Simulation summary

At the DFT-r2SCAN level, a V_{P}^× center (site 4 of 6) in GaIn5P6 (Cm, no. 8) (36-atom supercell, referenced to the pure elements) shows a formation enthalpy of 3.1 eV.